Computed values

AlB2-type NbB$_{2}$ (space group #191) by PBEsol => density of states within about 0.4 eV of the Fermi level 0.334 states/eV per atom, Drude plasma energy (mean over directions) 8.488 eV, Drude plasma energy (in the basal plane) 8.355 eV, Drude plasma energy (along c) 8.748 eV, resistivity times mean free path, ρλ (mean over directions) 6.092 10⁻¹⁶ Ω m², resistivity times mean free path, ρλ (in the basal plane) 6.217 10⁻¹⁶ Ω m²